DFT results

formula, symmetry, case, theory, remark, ¹⁷⁷Hf Fermi contact hyperfine interaction [MHz], dipolar ¹⁷⁷Hf hyperfine coupling constant T (A∥ = a_iso + 2T) [MHz]
monoclinic HfO2, "P21/c, monoclinic", "defect pair of hafnium-site niobium and interstitial nitrogen, charge +1, spin 1/2, about C1 symmetry, nucleus: Hf with 6 O at 2.03 to 2.24 Å and 1 N at 2.21 Å, 2.21 Å from the atom with the most spin", PBEsol on HSE06 geometries, hardly checked against measurements for such a metal; this charge is never the stable one; the isotropic part lacks core polarization, 9.31, 1.46